compound  symmetry  case  theory  remark  result
polar orthorhombic (Pca21) HfO2 with Nd on 6.25% of the cation sites and compensating vacancies on 1.56% of the O sites  -  (111) film at 0% biaxial strain, one quasi-random Hf30Nd2O63 cell, lowest unconstrained path found for polarization reversal in 32 formula units  r²SCAN  not checked against measurements  ferroelectric switching barrier 53.1 meV per formula unit
OSG network (SiCOH) of composition Si$_{30}$C$_{10}$O$_{55}$H$_{30}$ with a third as many CH3 groups as silicon atoms  -  reaction Si-O + H2S → Si-SH + H-O of one molecule with one Si-O bond, initial state with the molecule next to one 1.62 Å bond chosen for a low-lying TS, where the attacked Si has 4 O neighbors and the leaving O has 2 Si, at 122° to that bond  r2SCAN+rVV10  the glass is a bond-switching model  interatomic distance from the attacked Si center to the leaving-group O 1.62 Å; distance of the molecule's sulfur atom from the attacked silicon atom 4.50 Å; distance of the transferred hydrogen atom from the molecule's sulfur atom 1.34 Å; O(leaving)–H(transferred) distance 4.56 Å
the transition state of the gas-phase ligand exchange InCl3 + BBr3 → InBrCl2 + BBr2Cl  -  singlet path, step 1 of 2  ωB97X-D3(BJ)  -  r(B–Cl) for the bond made in the reaction 2.57 Å; boron-chlorine bond order from Mayer analysis for the bond that the reaction forms 0.30
V_O–2H complex near the a-SiO$_2$/monolayer MoS$_2$ interface  -  distance from interface 1 into the amorphous SiO$_2$: 1.8 Å  r2SCAN+rVV10  one site in one model; this method missed its lab check  Si-H bond length, charge state 0 1.469 Å; Si-H stretch harmonic vibrational frequency in the 0 charge state 2290 cm⁻¹; anharmonic Si-H stretch wavenumber, charge state 0 2224 cm⁻¹; harmonic ω(Si-D) at charge state 0 1648 cm⁻¹; Si-D local vibrational mode (LVM) frequency with anharmonic correction, charge state 0 1613 cm⁻¹
clean Al(111)  -  surface Al atom (bonded to 7 Al, and to C of the adsorbate; 0.4 Å above the adsorbate-free surface's top heavy atom; one of 2 alike) beside intact adsorbed C2H4, adsorbate coverage of 0.91 per nm²  r2SCAN on r2SCAN+rVV10 geometries  -  net Bader charge of the aluminum atom in the ground state 0.86 e; final-state Bader charge of Al, including the core-hole charge -0.43 e
amorphous InGaZnO4 of low density (5.24 g/cm³)  -  O atom (of a hydroxyl; neighbours Ga at 1.86 Å (which has 4 O), Ga at 1.93 Å (4 O); H at 0.997 Å; 1.0 Å from the defect) at interstitial H (charge +1; as a hydroxyl; nearest metals Ga at 2.4 Å, Ga at 2.5 Å, Zn at 2.9 Å, Zn at 3.1 Å and Ga at 3.2 Å)  r2SCAN with a full core hole  such values missed their lab check; a learned potential made the glass  O K-edge absorption onset shift relative to the same atom without the defect 1.58 eV; O K-edge NEXAFS centroid shift referenced to the same atom without the defect 1.11 eV
α-gallium(III) nitride  -  vacancy–phosphorus defect pair ($\mathrm{v_{N}}$–$\mathrm{P_{N}}$), net spin moment: 0 μB for charge +1, 1 μB for charge 0, metastable defect configuration for charge +1  r²SCAN  such barriers missed their lab check, and real ones can be far lower  classical electron capture barrier at charge +1 from the configuration coordinate diagram 0.05 eV; Marcus electron-capture barrier, q = +1 0.05 eV; ΔE$_b$ for hole capture, q = 0 (classical, from potential energy curves along the configuration coordinate) 0.80 eV; non-radiative hole-capture barrier by Marcus theory, starting from charge state 0 0.68 eV
a shorted capacitor of wurtzite Al0.67Sc0.33N (0001) between W(110) electrodes  -  8 cation planes thick, ordered alloy with zigzag chains of the rarer cation, bcc W strained to fit the film, abrupt single-domain model, with 1/3 N added for each outermost cation at its top interface  LDA on r2SCAN+rVV10 geometries  not checked against measurements; such voltages were far off in lab checks, mostly with the wrong sign  built-in voltage V$_{bi}$ (top minus bottom electron barrier, D = 0) 0.17 V
Nb4N3  I4/mmm  Cl trapped at a vacancy of N, the lowest of the inequivalent N sites  RPBE on rescaled r2SCAN geometries  not checked against measurements; includes the vacancy's move to another kind of site  log10 of the vacancy concentration per host atom required to trap 50% of the Cl at 100 °C -11.6; log10 of the vacancy concentration per host atom required to trap 50% of the Cl at 400 °C -6.6; log10 of the vacancy concentration per host atom required to trap 50% of the Cl at 800 °C -4.3
amorphous GaZnO_x (Ga/Zn = 5/1)  -  O atom (neighbours Ga at 1.84 Å (which has 3 O), Ga at 1.86 Å (4 O), Zn at 2.04 Å (5 O); 3.13 Å from the defect) at an O vacancy holding one H (charge 0; as H on metal; the missing O was bonded to 3 Ga; nearest metals Ga at 1.5 Å, Ga at 2.9 Å, Ga at 3.1 Å, Ga at 3.2 Å and Ga at 3.3 Å)  HSE06 on r2SCAN geometries  not checked against measurements; a learned potential made the glass; this form is never the stable one in HSE06  one-third of the trace of the ¹⁷O hyperfine tensor -55.8 MHz; smallest-magnitude ¹⁷O A-tensor principal component -42.1 MHz; ¹⁷O hyperfine tensor eigenvalue of second-largest magnitude -42.3 MHz; oxygen-17 principal hyperfine parameter A of largest magnitude -83.1 MHz
HfZrO4  Pc  Mg on Hf's site next to Ti on Hf's site, polar orthorhombic phase, Hf and Zr in alternate (001) planes, charge -2, atom: O with 1 Ti at 1.80 Å, 1 Zr at 2.21 Å and 1 Mg at 2.30 Å, 1.8 Å from the defect  PBEsol ΔSCF on r2SCAN geometries  such values missed their lab check  O 1s BE shift referenced to the same crystallographic site in the pristine host -0.41 eV; ΔE$_B$(O 1s) relative to the perfect-crystal O site average -0.64 eV
bare (-111) surface of monoclinic HfO$_2$  -  band of the symmetric C-H stretch of CH3 bonded to Si (the higher in wavenumber of 2 such; 2 modes per cell) at the reacting site after the step SiMe3Cl → SiMe3* + Cl*, lateral cell size 1.3 nm²  PBEsol  such values missed their lab check in r2SCAN+rVV10; the product may have lower forms  intensity-weighted band center in the harmonic approximation 2942 cm⁻¹
bulk crystalline BaF$_2$  Fm-3m  etch reaction BaF2(s) + pyridine(g) → BaF2(py)(g) (py = pyridine)  r2SCAN+rVV10  -  overall reaction energy, normalized per atom removed 3.31 eV
amorphous InZnO_x (In/Zn = 1/3)  -  H atom (neighbours Zn at 1.70 Å (which has 3 O), Zn at 1.84 Å (3 O); nearest O at 2.62 and 2.92 Å) at an O vacancy holding one H (charge +1; as H on metal; the missing O was bonded to 2 In and 2 Zn; nearest metals Zn at 1.9 Å, Zn at 2.2 Å, In at 2.4 Å, In at 2.4 Å and Zn at 3.1 Å)  LAK on r2SCAN geometries  such values missed their lab check, which had only other elements; a learned potential made the glass  quadrupolar coupling C_Q(²H) 0.042 MHz; electric field gradient asymmetry parameter 0.50
second transition state for Zr–O bond cleavage in Zr(OH)$_3$-OZr(OH)$_3$ (ZrO$_2$ cluster model) by HF in aqueous solution  -  4 further explicit waters, etchant at 1 mol/L, a path on which the metal first binds the new group; at this point: 2 H transfers  B3LYP-D4/C-PCM  -  length of the Zr–O bond to the leaving group 2.096 Å; magnitude of the unstable-mode frequency 588 cm⁻¹
wurtzite AlN  P63mc  Mg on Al's site next to Zr on Al's site, in its lowest form at each charge  HSEsol  not checked against measurements  V$_{rel}$ (q = 0) 12.1 Å3; slope of the defect formation energy versus biaxial strain in the (001) plane (tensile positive) for charge state 0 -349 meV/%; strain derivative of the defect formation energy for uniaxial stress along [100] (tensile strain positive), charge state 0, minimum over defect orientations -132 meV/%; maximum ∂E$_{form}$/∂ε over orientations, uniaxial tension along [100] with lateral relaxation, charge state 0 -118 meV/%